gas-phase reaction Ru(dmbd)(CO)2 + SiH3NHSiH3 → RuH(N(SiH3)2)(dmbd)(CO)2, second reactant: a molecular model of an imide bridge; surface modeled: silicon nitride; dmbd: 2,3-dimethylbutadiene | ωB97M-V//ωB97X-D3(BJ) (remark: not checked against measurements) | activation enthalpy at 298 K relative to the separated reactants on the singlet surface: 48.5 kJ mol⁻¹
gas-phase reaction cyclo[CH2CH2CH2CH2CH2] → cyclo[CH2CH2CH2CHCH] + H2 | r²SCAN-D4//PBE0-D3(BJ) (remark: the same calculation in ωB97M-V missed its lab check on main-group barriers) | activation enthalpy at 298 K (one step): 463.2 kJ mol⁻¹
gas-phase reaction Si(CH3)3(N(CH3)2) + HOSiH2OSiH2OH → Si(CH3)3(OSiH2OSiH2OH) + HN(CH3)2, second reactant: a molecular model of a pair of neighbouring silanols; surface modeled: silica | r²SCAN-D4//ωB97X-D3(BJ) (remark: not checked against measurements; a proton relay through the neighboring OH wasn't searched, and can be far lower; part of the path wasn't followed, so the barrier may be higher) | activation enthalpy at 298 K relative to the separated reactants on the singlet surface: 17.6 kJ mol⁻¹
the gas-phase ligand exchange MoO2I2 + SiH3N(CH3)2 → MoO2(N(CH3)2)I + SiH3I | PW6B95-D3(BJ)//ωB97X-D3(BJ) (remark: not checked against measurements) | activation enthalpy at 298 K relative to the separated reactants on the singlet surface: 33.9 kJ mol⁻¹
the gas-phase oxygen transfer WOCl4 + CO → WCl4 + CO2 | ωB97M-V//ωB97X-D3(BJ) (remark: this method missed its lab check on activation energies; a far lower saddle may exist; strong spin-orbit coupling is left out) | ΔH‡(298 K) relative to separated reactants on the triplet surface: 319.4 kJ mol⁻¹
gas-phase reaction Al(NMe2)3 + H2S → Al(NMe2)2(SH) + HNMe2 | ωB97M(2)//PBE0-D3(BJ) (remark: not checked against measurements; the reactants first form a complex; the barrier from the reactants' complex may be much higher) | one-step barrier height in enthalpy at 298 K with respect to the free reactants: -6.0 kJ mol⁻¹
gas-phase reaction SnMe(NMe2)3 + NH3 → Sn(NH2)(NMe2)3 + CH4 | ωB97M(2)//PBE0-D3(BJ) (remark: not checked against measurements; the barrier from the reactants' complex may be much higher) | one-step barrier height in enthalpy at 298 K with respect to the free reactants: 167.6 kJ mol⁻¹
gas-phase reaction GaMe2(NiPr2) → GaMe2(NHiPr) + propene | PBE0-D3(BJ) (remark: not checked against measurements) | enthalpy of activation at 298 K (one step): 264.7 kJ mol⁻¹ | Δ‡S (one step, 298 K, 1 bar): 2 J/(mol K)
the gas-phase reaction Si(CH3)2(N(CH3)2)2 + cyclo[OSiH2OSiH2OSiH2] → Si(CH3)2(N(CH3)2)(OSiH2OSiH2OSiH2N(CH3)2), second reactant: a molecular model of a siloxane ring of three Si; surface modeled: silica | PBE0-D3(BJ)//ωB97X-D3(BJ) (remark: not checked against measurements) | activation enthalpy at 298 K relative to the separated reactants on the singlet surface: 46.8 kJ mol⁻¹
the gas-phase silylation GaF3 + SiH2Cl2 → Ga(SiHCl2)F2 + HF | ωB97M-V//ωB97X-D3(BJ) (remark: not checked against measurements) | activation enthalpy at 298 K relative to the separated reactants on the singlet surface: 137.1 kJ mol⁻¹
gas-phase reaction Sc(iBu)3 → ScH(iBu)2 + Me2C=CH2 | CCSD(T)//PBE0-D3(BJ) (remark: not checked against measurements; the saddle lies below the separated products) | enthalpy of activation at 298 K (one step): 69.6 kJ mol⁻¹
RhH(CO)4 + SiH4 → Rh(SiH3)(CO)4 + H2 (silylation, gas phase) | ωB97M-V//ωB97X-D3(BJ) (remark: not checked against measurements) | activation enthalpy at 298 K relative to the separated reactants on the singlet surface: 224.7 kJ mol⁻¹
oxidative addition reaction Ir(CH2CHCH2)(CO)2 + HCl → IrH(CH2CHCH2)Cl(CO)2 in the gas phase | r²SCAN-D4//ωB97X-D3(BJ) (remark: the same calculation in ωB97M-V missed its lab check on activation energies) | activation enthalpy at 298 K relative to the separated reactants on the singlet surface: 18.2 kJ mol⁻¹
gas-phase reaction AlH2(EtCp) → AlH + cyclo[C(CH2CH3)CHCH2CHCH] | RPBE//PBE0-D3(BJ) (remark: the same calculation in ωB97M-V missed its lab check on main-group barriers; a bond opens before this saddle, over an unknown barrier) | activation enthalpy at 298 K (one step): 168.4 kJ mol⁻¹
the gas-phase reaction GeBr4 + H2O → GeBr3(OH) + HBr | ωB97M-V//PBE0-D3(BJ) (remark: not checked against measurements; the barrier from the reactants' complex may be much higher) | one-step barrier height in enthalpy at 298 K with respect to the free reactants: 95.3 kJ mol⁻¹ | ΔG^‡ at 298 K, 1 bar for one step, referenced to isolated reactants: 136 kJ mol⁻¹ | ΔG^‡ at 500 K, 1 bar for one step, referenced to isolated reactants: 165 kJ mol⁻¹ | ΔG^‡ at 700 K, 1 bar for one step, referenced to isolated reactants: 193 kJ mol⁻¹
the gas-phase protolysis CoCp(CO)2 + HCl → CoCl(CO)2 + CpH | CCSD(T)//ωB97X-D3(BJ) (remark: the same calculation in ωB97M-V missed its lab check on activation energies; its basis overbinds saddles with such heavy atoms, so the barrier is probably too low) | activation enthalpy at 298 K relative to the separated reactants on the singlet surface: 128.8 kJ mol⁻¹